With a hydrogen-like model (on r2SCAN's band mass), we obtain for interstitial Cu in wurtzite ZnO [P63mc] (remark: a hydrogen-like estimate) a DD-RSH-CAM donor transition level below the conduction band minimum of 0.03 eV.
With the study of a defect in DD-RSH-CAM (with r2SCAN's lattice and size correction), we obtain for a vacant Se site (Va_Se) in Mg₂ZnSeS₂ [#36] a DD-RSH-CAM donor transition level below the conduction band minimum of 1.98 eV, an acceptor charge transition level (CTL) of the defect above EV in DD-RSH-CAM of 4.29 eV and a depth of the deepest CTL from the closest band edge (DD-RSH-CAM functional) of 1.98 eV.